First-principles data

Formula & Symmetry & Case & Functional & Remark & Result \\
\hline
ordered TaMoSe$_{2.5}$Te$_{1.5}$ & P3m1 & - & mBEEF & - & density of states within about 0.4 eV of the Fermi level 0.277 states/eV per atom; spin polarisation near the Fermi level -3.66 %; largest spin moment on one atom 0.502 μB \\
ordered Mg$_{0.8}$Zn$_{0.2}$In(110) surface & P4/mmm & 8.9-Å-thick slab & BEEF-vdW & - & density of states within about 0.2 eV of the Fermi level 0.440 states/eV per atom \\
CaLaSi$_2$ & - & slab model of the (001) surface, approximately 13 Å thick, indexed in the unit cell of the ordered structure & PBEsol & - & lattice constant a 4.501 Å; lattice constant b 12.98 Å; mean distance to the nearest neighbour 2.714 Å; height between the outermost atoms 11.94 Å \\
NiTiZr$_2$ & P4mm & - & EAM (force field) & doubtful: it relaxed to a cell whose proportions differ from the given one's by over 8%; without LO-TO splitting & highest zone-center phonon 249 cm-1 \\
Hg2ZnSe3 & P3m1 & (11-20) surface, 10.5 Å film & TASK & - & ionization potential 5.65 eV \\
CoCs$_2$FSSe & P3m1 & - & PBEsol & - & volume 22.3 Å³/atom \\
LaPd$_2$Y & P4/mmm & point defect Ag$_{Pd}$, 1 of 16 replaced & r2SCAN+rVV10 & - & substitution energy 1.14 eV \\
AuInMg & F$\bar{4}$3m & point defect Cd$_{In}$, 1 of 16 replaced & PBEsol & doubtful & density of states within about 0.4 eV of the Fermi level 0.427 states/eV per atom \\
Mo$_2$O$_6$V(001) surface & P4$_2$/mnm & 8.3-Å-thick slab & HSE06 & doubtful: the cell's symmetry or starting geometry may have kept it from a lower structure & largest spin moment on one atom 1.716 μB \\
AgCu$_4$Ni$_8$Sn$_3$ & Pmmm & point defect In$_{Sn}$ (site 1 of 2), 1 of 6 replaced & LDA & - & density of states within about 0.4 eV of the Fermi level 0.497 states/eV per atom \\
Si$_3$Ta$_5$ & Fmmm & point defect In$_{Si}$ (10-fold site), 1 of 12 replaced & PBEsol & - & substitution energy 2.05 eV \\
ordered Hf$_{0.5}$Zr$_{0.5}$AsS(100) surface & Imm2 & 3.6-Å-thick slab & HISS & doubtful: the gap is so narrow that the bands may be crossed or inverted & calculated smallest direct gap 0.081 eV \\
Al$_5$LaY$_4$ & P4/mmm & - & HSE06 & doubtful: it includes the strain energy of another functional's geometry & formation energy -0.48 eV/atom \\
TiTa2Ru5Al2 & P4/mmm & (101) surface, 12.1 Å film & r2SCAN+rVV10 & - & work function 4.06 eV \\
AgBiIn(001) surface & Immm & 5.9-Å-thick slab & HISS & doubtful: it includes the strain energy of another functional's geometry & surface energy 0.62 J/m2 \\
CdI2 & - & sheet & PBEsol & - & ionization potential 6.28 eV \\
GeNO2 & Pm & P substituting for Ge (site 2 of 2), 1 in 8 & HSE06+D3(BJ) & - & calculated widest gap near the Fermi level 4.571 eV; calculated gap between filled and empty levels 0.000 eV \\
Co$_5$Ga$_4$Mg(110) surface & P4/mmm & 6.1-Å-thick slab & HSE06 & - & density of states within about 0.2 eV of the Fermi level 0.222 states/eV per atom; spin polarisation near the Fermi level 26.55 %; largest spin moment on one atom 1.740 μB \\
GaIn$_5$P$_6$ & P1 & point defect S$_{P}$ (site 2 of 3), 1 of 18 replaced & r2SCAN & doubtful & substitution energy 0.33 eV \\
CoSn$_2$ & I4/mcm & point defect Ge$_{Co}$, 1 of 8 replaced & r2SCAN & - & substitution energy 1.39 eV \\
chalcopyrite ZnSiAs2 & I-42d & Mg substituting for Zn, 1 in 10 & PBEsol & - & substitution energy -0.33 eV \\
GaAl4N5 & I4/m & - & r2SCAN+D4 & - & electron effective mass 0.47 m_e \\
ordered In$_{0.6}$Al$_{0.4}$As & C2/m & point defect v$_{Al}^{0}$, supercell size: 30 atoms & BEEF-vdW & - & density of states within about 0.4 eV of the Fermi level 0.510 states/eV per atom \\
AgGaTe2 & R3m & (11-20) surface, 6.7 Å film & rMS-RPBEl & doubtful: it includes the strain energy of another functional's geometry & surface energy 0.09 J/m2 \\
GeIn$_2$(110) surface & Fm$\bar{3}$m & 11.9-Å-thick slab & r2SCAN & - & density of states within about 0.2 eV of the Fermi level 0.513 states/eV per atom \\
BV(001) surface & Pnma & 6.4-Å-thick slab & r2SCAN-L & - & density of states within about 0.2 eV of the Fermi level 0.709 states/eV per atom \\
ordered GaTe$_{0.25}$Se$_{0.75}$ & Pmn2$_1$ & point defect v$_{Se}^{0}$ (site 1 of 3), supercell size: 32 atoms & rVV10 & - & mean outward shift of the defect site's first shell of neighbours 0.063 Å; largest shift of a host atom 0.556 Å \\
Al$_2$O$_3$ & Cm & point defect v$_{O}^{0}$ (2-fold site), 30-atom supercell, O-rich conditions & LAK & doubtful: it includes the strain energy of another functional's geometry & formation energy 5.98 eV \\
BaCu$_2$S$_2$ & Pnma & point defect v$_{S}^{0}$ (site 2 of 2), 40-atom supercell, referenced to the pure elements & PBEsol & - & formation energy 3.32 eV \\
H$_4$K$_2$Pt(100) surface & P4$_2$/mnm & 13.9-Å-thick slab & TM & - & ionization potential 4.71 eV \\
tetragonal AlPt$_3$ & P4/mbm & point defect Na$_{Al}$, 1 of 8 replaced & r2SCAN & - & density of states within about 0.4 eV of the Fermi level 0.603 states/eV per atom \\
F$_4$K$_2$O$_2$Ru & C2/m & point defect Cl$_{O}$, 1 of 8 replaced & r2SCAN & - & lattice constant a 9.931 Å; lattice constant b 5.913 Å; lattice constant c 4.697 Å; mean distance from the doped site to its nearest neighbour 2.376 Å; change in volume per atom 5.100 % \\